DFT results

PBEsol+D3(BJ) gives zincblende InP [F$\bar{4}$3m] a computed minimum vertical band gap of 0.545 eV. Measurements on it find a band gap of 1.35 eV (cubic (-43m)). HSE06@PBE gives double perovskite Cs₂NaBiI₆ a computed minimum vertical band gap of 3.244 eV.